Compound & System & Method & Remark & Result \\
\hline
the aqueous reaction H3PO4 + Si(OH)3(OSi(OH)2(NHSiH3)) → SiH3(NH2) + Si(OH)2(OSi(OH)3)(OP(O)(OH)2) & undissociated molecules at 1 mol/L in pure water, no explicit solvent & r2SCAN-D4/SMD//B3LYP-D4 & checked against only a few measurements & Gibbs free energy of reaction at 25 °C -43.3 kJ/mol \\
aqueous reaction NH3 + Ga(OH)2(NHGa(OH)2(H2O))(H2O) → Ga(OH)2(NH2)(H2O) + Ga(OH)2(NH2)(H2O) & 1 M in pure H2O, no dissociation, no explicit solvent waters & LC-ωPBE-D3(BJ)/SMD//B3LYP-D4 & checked against only a few measurements & Gibbs free energy of reaction at 25 °C -55.7 kJ/mol \\
process H2O + GeH2F(SiH3) → H2 + GeHF(OH)(SiH3) in the aqueous phase & 1 M in pure H2O, no dissociation, no explicit solvent waters & ωB97M-V/C-PCM//B3LYP-D4 & checked against only a few measurements & Gibbs free energy of reaction at 25 °C -25.1 kJ/mol \\
process H2O2 + Zr(OH)3(OZrF3) → ZrF3(OOH) + Zr(OH)4 in the aqueous phase & 1 M in pure H2O, no dissociation, no explicit solvent waters & ωB97M-V/C-PCM//B3LYP-D4 & checked against only a few measurements & Gibbs free energy of reaction at 25 °C 8.6 kJ/mol \\
process Br2 + GaCl2(SbH2)(H2O) → SbH2Br + GaBrCl2(H2O) in the aqueous phase & 1 M in pure H2O, no dissociation, no explicit solvent waters & ωB97M-V/SMD//B3LYP-D4 & checked against only a few measurements & Gibbs free energy of reaction at 25 °C -241.9 kJ/mol; reaction electronic energy -241.6 kJ/mol \\
process NH3 + Ge(OH)2(GeH3)2 → GeH4 + Ge(OH)2(NH2)(GeH3) in the aqueous phase & 1 M in pure H2O, no dissociation, no explicit solvent waters & r2SCAN-D4/SMD//B3LYP-D4 & checked against only a few measurements & Gibbs free energy of reaction at 25 °C 7.5 kJ/mol \\
process HCl + GeCl3(OGeH3) → GeCl4 + GeH3(OH) in the aqueous phase & 1 M in pure H2O, no dissociation, no explicit solvent waters & ωB97M-V/C-PCM//B3LYP-D4 & checked against only a few measurements & Gibbs free energy of reaction at 25 °C -9.8 kJ/mol \\
process H2O2 + Si(OH)3(OSiF3) → SiF3(OOH) + Si(OH)4 in the aqueous phase & 1 M in pure H2O, no dissociation, no explicit solvent waters & DLPNO-CCSD(T)/CBS//B3LYP-D4 plus ωB97M-V/SMD solvation & checked against only a few measurements & Gibbs free energy of reaction at 25 °C 41.3 kJ/mol \\
transformation of Si(NH2)(NHSiH3)3 plus H2SO4 into NH3 plus Si(NHSiH3)3(OS(O)2(OH)) under aqueous conditions & 1 M in pure H2O, no dissociation, no explicit solvent waters & ωB97M-V/C-PCM//B3LYP-D4 & checked against only a few measurements & Gibbs free energy of reaction at 25 °C -69.5 kJ/mol \\
aqueous reaction H3PO4 + [Si(OH)3(OIn(OH)3)]⁻ → [P(O)(OH)2(OIn(OH)3)]⁻ + Si(OH)4 & 1 M in pure H2O, no dissociation, no explicit solvent waters & LC-ωPBE-D3(BJ)/SMD//B3LYP-D4 & checked against only a few measurements & Gibbs free energy of reaction at 25 °C -45.3 kJ/mol \\
process H2O2 + SiH(OH)2(SiH3) → H2O + Si(OH)3(SiH3) in the aqueous phase & 1 M in pure H2O, no dissociation, no explicit solvent waters & ωB97M-V/SMD//B3LYP-D4 & checked against only a few measurements & Gibbs free energy of reaction at 25 °C -448.6 kJ/mol; reaction electronic energy -467.0 kJ/mol \\
reaction in water with reactants H3PO4 and SiH(SiH3)3 and products Si(SiH3)3(OP(O)(OH)2) and H2 & 1 M in pure H2O, no dissociation, no explicit solvent waters & ωB97M-V/C-PCM//B3LYP-D4 & checked against only a few measurements & Gibbs free energy of reaction at 25 °C -39.3 kJ/mol \\
process H2O + Si(OH)2(GeH3)2 → Si(OH)3(GeH3) + GeH4 in the aqueous phase & 1 M in pure H2O, no dissociation, no explicit solvent waters & PBE0-D3(BJ)/SMD//B3LYP-D4 & checked against only a few measurements & Gibbs free energy of reaction at 25 °C -94.5 kJ/mol \\
process H2O + GaCl2(NH2)(H2O) → NH3 + GaCl2(OH)(H2O) in the aqueous phase & 1 M in pure H2O, no dissociation, no explicit solvent waters & DLPNO-CCSD(T)/CBS//B3LYP-D4 plus ωB97M-V/SMD solvation & checked against only a few measurements & Gibbs free energy of reaction at 25 °C 50.4 kJ/mol \\
process HF + Si2H6 → SiH2F(SiH3) + H2 in the aqueous phase & 1 M in pure H2O, no dissociation, no explicit solvent waters & r2SCAN-D4/SMD//B3LYP-D4 & checked against only a few measurements; the continuum hydrates HF too weakly & Gibbs free energy of reaction at 25 °C -85.2 kJ/mol \\
process H2O + Sn(OH)3(OGa(OH)2(H2O)) → Ga(OH)3(H2O) + Sn(OH)4 in the aqueous phase & 1 M in pure H2O, no dissociation, no explicit solvent waters & r2SCAN-D4/SMD//B3LYP-D4 & checked against only a few measurements & Gibbs free energy of reaction at 25 °C 1.3 kJ/mol \\
process HF + Si(OH)3(CH2NH2) → CH3(NH2) + SiF(OH)3 in the aqueous phase & 1 M in pure H2O, no dissociation, no explicit solvent waters & ωB97M-V/SMD//B3LYP-D4 & checked against only a few measurements; the continuum hydrates HF too weakly & Gibbs free energy of reaction at 25 °C -152.2 kJ/mol; reaction electronic energy -147.4 kJ/mol \\
the aqueous reaction CH3COOH + Ga(OH)2(AsH2)(H2O) → Ga(OH)2(OC(O)(CH3))(H2O) + AsH3 & undissociated molecules at 1 mol/L in pure water, no explicit solvent & PBE0-D3(BJ)/SMD//B3LYP-D4 & checked against only a few measurements & Gibbs free energy of reaction at 25 °C -12.5 kJ/mol \\
process H2O2 + GeH3(GeH3) → H2O + GeH3(OGeH3) in the aqueous phase & 1 M in pure H2O, no dissociation, no explicit solvent waters & r2SCAN-D4/SMD//B3LYP-D4 & checked against only a few measurements & Gibbs free energy of reaction at 25 °C -339.3 kJ/mol \\
transformation of H3PO4 plus Si(OH)(OSiH3)2(NHSiH3) into SiH3(NH2) plus Si(OH)(OSiH3)2(OP(O)(OH)2) under aqueous conditions & 1 M in pure H2O, no dissociation, no explicit solvent waters & LC-ωPBE-D3(BJ)/SMD//B3LYP-D4 & checked against only a few measurements & Gibbs free energy of reaction at 25 °C -30.9 kJ/mol \\
Sb(OH)2(OSb(OH)2) → P(O)(OH)2(OSb(OH)2) step in water (consuming H3PO4 and releasing Sb(OH)3) & 1 M in pure H2O, no dissociation, no explicit solvent waters & ωB97M-V/SMD//B3LYP-D4 & checked against only a few measurements & Gibbs free energy of reaction at 25 °C -25.3 kJ/mol; reaction electronic energy -23.5 kJ/mol \\
process HBr + GaCl2(AsH2)(H2O) → AsH3 + GaBrCl2(H2O) in the aqueous phase & 1 M in pure H2O, no dissociation, no explicit solvent waters & r2SCAN-D4/SMD//B3LYP-D4 & checked against only a few measurements & Gibbs free energy of reaction at 25 °C -60.5 kJ/mol \\
process HF + Ge(SiH3)3(SiH2OH) → SiH2F(OH) + GeH(SiH3)3 in the aqueous phase & 1 M in pure H2O, no dissociation, no explicit solvent waters & r2SCAN-D4/SMD//B3LYP-D4 & checked against only a few measurements; the continuum hydrates HF too weakly & Gibbs free energy of reaction at 25 °C -120.3 kJ/mol \\
process CH3C(O)OOH + GeH2(SiH3)2 → CH3COOH + GeH2(SiH3)(OSiH3) in the aqueous phase & 1 M in pure H2O, no dissociation, no explicit solvent waters & DLPNO-CCSD(T)/CBS//B3LYP-D4 plus ωB97M-V/SMD solvation & checked against only a few measurements & Gibbs free energy of reaction at 25 °C -425.1 kJ/mol \\
aqueous reaction HF + Si(OH)3(OSi(OH)2(OSi(OH)3)) → Si(OH)4 + Si(OH)3(OSiF(OH)2) & 1 M in pure H2O, no dissociation, no explicit solvent waters & DLPNO-CCSD(T)/CBS//B3LYP-D4 plus ωB97M-V/SMD solvation & checked against only a few measurements; the continuum hydrates HF too weakly & Gibbs free energy of reaction at 25 °C -30.9 kJ/mol \\
the aqueous reaction Si(OH)2(OSiH3)(CH2CH3) + H3PO4 → Si(OH)2(CH2CH3)(OP(O)(OH)2) + SiH3(OH) & undissociated molecules at 1 mol/L in pure water, no explicit solvent & LC-ωPBE-D3(BJ)/SMD//B3LYP-D4 & checked against only a few measurements & Gibbs free energy of reaction at 25 °C 6.2 kJ/mol \\
process SiF3(CH3) + H2O → CH4 + SiF3(OH) in the aqueous phase & 1 M in pure H2O, no dissociation, no explicit solvent waters & ωB97M-V/C-PCM//B3LYP-D4 & checked against only a few measurements & Gibbs free energy of reaction at 25 °C -90.8 kJ/mol \\
process HF + SiH2(GeH3)2 → SiH2F(GeH3) + GeH4 in the aqueous phase & 1 M in pure H2O, no dissociation, no explicit solvent waters & LC-ωPBE-D3(BJ)/SMD//B3LYP-D4 & checked against only a few measurements; the continuum hydrates HF too weakly & Gibbs free energy of reaction at 25 °C -81.4 kJ/mol \\
process HF + GeH(GeH3)3 → GeHF(GeH3)2 + GeH4 in the aqueous phase & 1 M in pure H2O, no dissociation, no explicit solvent waters & PBE0-D3(BJ)/SMD//B3LYP-D4 & checked against only a few measurements; the continuum hydrates HF too weakly & Gibbs free energy of reaction at 25 °C -3.6 kJ/mol \\
process H2O + GeH2(SiH3)2 → GeH2(OH)(SiH3) + SiH4 in the aqueous phase & 1 M in pure H2O, no dissociation, no explicit solvent waters & PBE0-D3(BJ)/SMD//B3LYP-D4 & checked against only a few measurements & Gibbs free energy of reaction at 25 °C 12.1 kJ/mol \\
process Cl2 + GeH2(SiH3)2 → SiH3Cl + GeH2Cl(SiH3) in the aqueous phase & 1 M in pure H2O, no dissociation, no explicit solvent waters & ωB97M-V/SMD//B3LYP-D4 & checked against only a few measurements & Gibbs free energy of reaction at 25 °C -328.9 kJ/mol; reaction electronic energy -329.3 kJ/mol \\
process HF + Si(OH)3(CH2OH) → CH3OH + SiF(OH)3 in the aqueous phase & 1 M in pure H2O, no dissociation, no explicit solvent waters & DLPNO-CCSD(T)/CBS//B3LYP-D4 plus ωB97M-V/SMD solvation & checked against only a few measurements; the continuum hydrates HF too weakly & Gibbs free energy of reaction at 25 °C -155.0 kJ/mol \\